First-principles data

| Crystal | Case | Method | a_iso(¹⁴N) [MHz] | ¹⁴N dipolar HFCC A_dip (A∥ = A_iso + 2A_dip) [MHz] | ¹⁴N NQCC [MHz] | Atomic spin population (Voronoi partitioning) [electrons] |
|---|---|---|---|---|---|---|
| beta-silicon nitride | Cr_Si, charge +1, spin 1/2, about Cs symmetry, nucleus: N with 3 Si at 1.72 to 1.74 Å, 3.38 Å from the atom with the most spin, mean of 2 alike | PBEsol on HSE06 geometries | -0.01 | -0.30 | -1.97 | -0.006 |